According to hybrid DFT (HSE06), Rb2NbSeBr4Cl [I4mm, no. 107] (remark: doubtful: it includes the strain energy of another functional's geometry) has a mixing energy relative to Rb2NbSeCl5 and Rb2NbSeBr5 in the I4mm structure of 6.245 meV per atom.